Formula & Space group & System & Method & Softest optical mode frequency at q = 0 (negative if unstable) [1/cm] \\
\hline
CoAlGe & No. 129 & - & DFT-r2SCAN & 147.1 \\
Nb$_3$Pd$_2$ & No. 139 & +3% (001) biaxial strain & DFT-PBEsol & 73.20 \\
ScRhAu$_2$ & No. 123 & +3% [110] uniaxial strain, lateral dimensions fixed & DFT-PBEsol & 93.10 \\
Ge5Si2C & Cmm2 & at 12 GPa & DFT-PBEsol & 60.76 \\